{"compound": "rhombohedral iridium fluoride IrF3", "space_group": "R-3c", "system": "electron transport", "method": "r2SCAN+SOC", "remark": "The undoped crystal's own electrons and holes change the coefficient by 10 μV/K or more up to 10¹⁸ per cm³ at 900 K, and the second set's often at heavier doping and lower temperature too. Those values hang on the gap, and on giving electrons and holes the same relaxation time. r2SCAN usually makes a gap too narrow. HSE06 gives these bands a gap of 3.11 eV", "Seebeck coefficient at 600 K and a carrier concentration of 1e+18 cm⁻³ [uV/K]": -864, "Seebeck coefficient at 600 K and a carrier concentration of 1e+19 cm⁻³ [uV/K]": -666, "Seebeck coefficient at 600 K and a carrier concentration of 1e+20 cm⁻³ [uV/K]": -467, "Seebeck coefficient at 600 K and a carrier concentration of 1e+21 cm⁻³ [uV/K]": -269}
{"compound": "tetragonal hafnium ruthenium palladium antimonide Hf2RuPdSb2", "space_group": "I-42d", "method": "r²SCAN", "total (electronic + ionic) dielectric constant": 23}
{"compound": "orthorhombic ordered Hg0.25Zn0.75Se", "space_group": "Pmn2_1", "method": "r2SCAN+rVV10 and r2SCAN", "maximum thickness-shear electromechanical coupling coefficient k² [%]": 0.7, "highest e31,f under substrate clamping [C/m²]": 0.22, "maximum energy harvesting figure of merit [GPa]": 0.45}
{"compound": "Hg2GeSiP4", "space_group": "I-4", "system": "holes", "method": "r2SCAN+SOC", "remark": "The undoped crystal's own electrons and holes change the coefficient by 10 μV/K or more up to 10¹⁸ per cm³ at 900 K, and the second set's often at heavier doping and lower temperature too. Those values hang on the gap, and on giving electrons and holes the same relaxation time. r2SCAN usually makes a gap too narrow. HSE06 gives these bands a gap of 1.43 eV", "Seebeck coefficient at 300 K and a carrier concentration of 1e+18 cm⁻³ [uV/K]": 396, "Seebeck coefficient at 300 K and a carrier concentration of 1e+19 cm⁻³ [uV/K]": 226, "Seebeck coefficient at 300 K and a carrier concentration of 1e+20 cm⁻³ [uV/K]": 125, "Seebeck coefficient at 300 K and a carrier concentration of 1e+21 cm⁻³ [uV/K]": 55}
{"compound": "hexagonal Sc3RuPt2Ga3 intermetallic", "space_group": "P-62m", "method": "PBEsol+SOC", "resistivity ρa at T = 300 K [μΩ·cm]": 67, "electrical resistivity along the c axis at 300 K [μΩ·cm]": 86}
{"compound": "BaMg2(AsO4)2", "space_group": "R-3", "system": "at 300 K", "method": "r²SCAN", "phonon thermal conductivity [W/(m·K)]": 3.4, "monoisotopic lattice thermal conductivity [W/(m·K)]": 3.4, "lattice thermal conductivity κL for 100 nm grains [W/(m·K)]": 2.7, "thermal diffusivity α (lattice only) [mm²/s]": 1.4, "volumetric specific heat at constant volume [MJ/(m³ K)]": 2.32, "heat-capacity-weighted anharmonic linewidth-to-frequency ratio in percent": 2.2}
{"compound": "tetragonal TiFeSbO6", "space_group": "P4_2nm", "method": "r2SCAN+U", "vib. free energy (50 K) [meV per atom]": 73, "vib. free energy (100 K) [meV per atom]": 72, "vib. free energy (200 K) [meV per atom]": 65, "vib. free energy (298 K) [meV per atom]": 52, "vib. free energy (600 K) [meV per atom]": -24, "vib. free energy (1000 K) [meV per atom]": -179}
{"compound": "AgCd2GaS4", "space_group": "I-42m", "method": "r²SCAN", "maximum thickness-shear electromechanical coupling coefficient k² [%]": 5.0, "highest e31,f under substrate clamping [C/m²]": 0.36, "maximum energy harvesting figure of merit [GPa]": 1.6}
{"compound": "tetragonal silver copper tantalum selenide AgCu2TaSe4", "space_group": "P-42m", "method": "r2SCAN+rVV10 and r2SCAN", "remark": "signs depend on the cell's orientation", "piezoelectric coefficient d14 [pC/N]": -5.8, "piezoelectric coefficient d36 [pC/N]": -5.1}
{"compound": "Li2Fe3SnO8", "space_group": "Cc", "method": "r2SCAN+U", "remark": "without LO-TO splitting", "highest optical phonon frequency at Γ [1/cm]": 723}
{"compound": "cubic thallium vanadium selenide Tl3VSe4", "space_group": "I-43m", "system": "positive charge carriers (holes)", "method": "r2SCAN+SOC", "maximum S²σ/τ at 300 K [×10¹⁰ W/(m K² s)]": 37, "maximum S²σ/τ at 600 K [×10¹⁰ W/(m K² s)]": 58, "maximum S²σ/τ at 900 K [×10¹⁰ W/(m K² s)]": 70}
{"compound": "orthorhombic calcium copper oxide Ca3Cu2O5", "space_group": "Immm", "method": "r²SCAN", "NN Cu–O separation [Å]": 1.90, "NN Ca–O separation [Å]": 2.31}